Calculated properties

Task: estimate the optB88-vdW//rev-vdW-DF2 result for the reaction Hdmap* → dmap* + H* on Al-terminated Ni2Al3(10-11) (Hdmap: 1-dimethylamino-2-propanol, dmap: 1-dimethylamino-2-propoxide) (remark: the same calculation in rev-vdW-DF2 missed its lab check).
Answer: Ea from the adsorbed reactant 0.18 eV and apparent activation energy relative to the gas-phase reactant -1.24 eV

Task: estimate the optB88-vdW//rev-vdW-DF2 result for Si3H8* → SiH3SiH2* + SiH3* on Si/TaSi2(10-12) (Si-terminated substrate, 11.8 added Si/nm²) (supercell area of 1.53 nm²) (remark: the same calculation in rev-vdW-DF2 missed its lab check on clean surfaces' barriers).
Answer: Ea from the adsorbed reactant 1.15 eV, reverse reaction barrier with respect to separately adsorbed products 2.41 eV and apparent activation energy relative to the gas-phase reactant 0.38 eV

Task: estimate the optB88-vdW//rev-vdW-DF2 result for the reaction MoBr2* → MoBr* + Br* on Si-terminated Mo5Si3(110) (remark: the same calculation in rev-vdW-DF2 missed its lab check).
Answer: Ea from the adsorbed reactant 1.36 eV

Q: What does RPBE//rev-vdW-DF2 give for the elementary step Al(CH3)2Cl* → Al(CH3)2* + Cl* on RhAl(110) (Al/Rh termination, CH3 precoverage 7.9 nm⁻²) (supercell area of 1.01 nm²) (remark: the saddle has no imaginary mode on a rigid slab; the layer rearranges into a higher form than its reference, and a lower one may exist; the reactant is unbound in this method, so this means little)?
A: The Ea from the adsorbed reactant is 3.59 eV.

Task: estimate the r²SCAN+rVV10//rev-vdW-DF2 result for the fragmentation COOH(a) → CO(a) + OH(a) on (210)-oriented HfSi with silicon termination (axis convention b < c < a) (remark: the same calculation in rev-vdW-DF2 missed its lab check).
Answer: Ea from the adsorbed reactant 0.32 eV

Q: What does optB88-vdW//rev-vdW-DF2 give for the reaction (Cp)* → cyclo[CCHCHCHCH]* + H* on Al/Ru-terminated RuAl(110) (remark: the same calculation in rev-vdW-DF2 missed its lab check)?
A: The Ea from the adsorbed reactant is 0.61 eV.

Q: What does optB88-vdW//rev-vdW-DF2 give for the WO2Cl2* → WOCl2* + O* step on Si-terminated t-WSi2(112) at a CH3 precoverage of 4.8 nm⁻² (supercell area of 1.24 nm²) (remark: the same calculation in rev-vdW-DF2 missed its lab check on clean surfaces' barriers; the surface itself rearranges; the layer rearranges into a higher form than its reference, and a lower one may exist; the saddle has no imaginary mode on a rigid slab)?
A: The Ea from the adsorbed reactant is 0.12 eV.

Task: estimate the RPBE//rev-vdW-DF2 result for MoBr4* dissociation to MoBr3* + Br* on the (110) face of Si-terminated Mo3Si carrying 3.7 N(CH3)2 per nm² (supercell area of 1.35 nm²) (remark: the layer rearranges into a higher form than its reference, and a lower one may exist; the search may have missed a lower arrangement of the layer; the reactant is unbound in this method, so this means little).
Answer: Ea from the adsorbed reactant 0.28 eV